Computed values

ordered Hf2.5Ti2.5Sn3 (space group No. 38) / DFT-r2SCAN / ⟨V_Bader⟩(Hf) 18.8 Å^3 / ⟨V_Bader⟩(Ti) 12.6 Å^3 / ⟨V_Bader⟩(Sn) 27.7 Å^3
Ca2Ni3PtSn4 (space group P-4m2) / DFT-r2SCAN / N(EF) 0.49 per eV per atom
FeNiP6 (space group C2/m) / DFT-r2SCAN / imaginary part of the interband dielectric function at 3 eV 21 / imaginary part of the interband dielectric function at 5 eV 15
In4IrMg (space group No. 140) / DFT-r2SCAN / spectral position of the reflectivity minimum 630 nm / reflectance at the dip minimum 48 %
Br8CdCs6 (space group No. 225) / r2SCAN+SOC / valence-band spin splitting 0.00 meV / linear spin-splitting coefficient for holes 0.00 eV Å / conduction-band spin splitting 0.00 meV / CB spin-splitting coefficient α 0.00 eV Å
GaPd4Sn3Y2 (space group No. 115) / DFT-r2SCAN / N(EF) 0.46 per eV per atom
AgAu2V (space group No. 123) / DFT-r2SCAN / G-modulus 43.2 GPa / elastic modulus 117 GPa / Poisson coefficient 0.35 / density 13.7 g/cm³ / K 130 GPa / universal elastic anisotropy index 0.49
C4H6CuO6 (space group No. 14) / r2SCAN+rVV10 / Cu-site Vzz -15.0 ×10²¹ V/m² / EFG asymmetry parameter η at the Cu site 0.35 / magnitude of e²qQ/h at the Cu site 79.6 MHz / highest Cu NQR frequency 40.6 MHz
RbSr2NpO6 (space group P21/c) / r2SCAN shifted to the HSE06 gap+SOC / refractive index n along [010] at λ = 589 nm 1.93 / refractive index at 589 nm nearly normal to the ab plane 1.94 / n(589 nm) at 9° from the a axis 1.97
KLiICl (space group P3m1) / r2SCAN+rVV10 / minimum Li–Cl interatomic distance 2.24 angstrom / minimum Li–I interatomic distance 2.87 angstrom / minimum K–Cl interatomic distance 2.99 angstrom
γ-SnF2 (space group P41212) / DFT-r2SCAN / density 4.74 g/cm³; vs lab value: SnF2 (monoclinic, C2/c): density = 4.8749 g/cm³ (single crystal, 293 K, buoyancy)
Ce3NpO8 (space group No. 166) / r2SCAN+U / hull distance 0.0 meV atom⁻¹ / density 8.11 g/cm³
LiMoO2 (space group No. 12) / r2SCAN+U shifted to the HSE06 gap / refractive index at 589 nm normal to the ab plane 2.18 / index of refraction along a at a wavelength of 589 nm 2.53 / refractive index n along [010] at λ = 589 nm 2.55
Cu3Mn2O4S4Sr4 (space group No. 72) / DFT-r2SCAN / N(EF) 0.047 per eV per atom
Hf4Ir3Mo (space group No. 139) / DFT-r2SCAN / imaginary part of the interband dielectric function at 3 eV 18 / imaginary part of the interband dielectric function at 5 eV 12
Cs2O4Rb2Rh (space group No. 12) / DFT-r2SCAN / V/N 23 A^3/atom
Ni6Zn6Zr (space group No. 71) / DFT-r2SCAN / ħω_p (intraband, unscreened) 3.86 eV / smallest principal value of unscreened ħω_p 2.68 eV / energy of the lowest plasmon mode 14.05 eV / plasmonic FOM (−Re ε/Im ε) at 633 nm 0.62 / solar absorptivity of the opaque material 33 % / VLT (10 nm film) 25 %
MgPd4Sc3 (space group No. 139) / DFT-r2SCAN / absorption cross section per unit volume of a small sphere in water from 400 to 700 nm 33 μm²/μm³ / absorption cross section per unit volume of a small sphere in water from 700 to 1350 nm 4.1 μm²/μm³
Mo3NiTi4 (space group No. 47) / DFT-r2SCAN / minimum Ti–Mo interatomic distance 2.63 angstrom / minimum Ti–Ni interatomic distance 2.63 angstrom
CsF5MgTl2 (space group No. 71) / DFT-r2SCAN / ⟨V_Bader⟩(Cs) 33.4 Å^3 / ⟨V_Bader⟩(Tl) 29.5 Å^3 / ⟨V_Bader⟩(Mg) 4.4 Å^3 / ⟨V_Bader⟩(F) 14.6 Å^3
AgAtCa2O6 (space group No. 146) / DFT-r2SCAN / N(EF) 0.060 per eV per atom
MgRh4Y5 (space group No. 123) / DFT-r2SCAN / ρλ product along the least favorable axis 22.3 ×10⁻¹⁶ Ω m²
AuF6Ge (space group No. 2) / r2SCAN+rVV10 / largest sphere-integrated spin magnetic moment 0.62 μB
Cd2CoF8Sr (space group No. 10) / r2SCAN+U / per-atom electron population of the occupied Cd(4d) states 10 / occupied Cd 4d band center relative to the valence band maximum -5.89 eV / per-atom electron population of the occupied Co(3d) states 7.1 / occupied Co 3d band center relative to the valence band maximum -1.91 eV / per-atom electron population of the occupied F(2p) states 5.8 / occupied F 2p band center relative to the valence band maximum -2.81 eV